Calculated properties

- Sc₃As₂Se (C2/m), Sn dopant on an As site, 1 in 10: HSEsol mean density of states in a window of roughly ±0.4 eV centred on E_F 0.223 states/eV per atom
- IrSn₂ (Fm3̄m): HSEsol mean density of states in a window of roughly ±0.4 eV centred on E_F 0.343 states/eV per atom
- Ti₆NO (R3̄), F dopant on an O site, 1 in 4: LDA mean density of states in a window of roughly ±0.4 eV centred on E_F 0.761 states/eV per atom
- PuPd5Al2 (C2/m), Sc substituting for Pu, 1 in 4: PBEsol mean density of states in a window of roughly ±0.4 eV centred on E_F 0.922 states/eV per atom, spin polarization P close to the Fermi level 23.21 %, total spin magnetic moment of the cell 4.89 μB, maximum local spin moment 4.690 μB
- Co₂PdSi₂ (P4/mbm): optB88-vdW mean density of states in a window of roughly ±0.4 eV centred on E_F 0.540 states/eV per atom
- Co₂₁Ga₂B₆ (Fm3̄m): r2SCAN+rVV10 mean density of states in a window of roughly ±0.4 eV centred on E_F 0.927 states/eV per atom, spin polarization P close to the Fermi level -59.59 %, maximum local spin moment 2.069 μB
- SnPd₇Te₈ (P3m1), close pair: PBEsol mean density of states in a window of roughly ±0.4 eV centred on E_F 0.514 states/eV per atom
- B2 LaIn, neutral missing La atom, 32-atom cell: HSE06 mean density of states in a window of roughly ±0.4 eV centred on E_F 0.507 states/eV per atom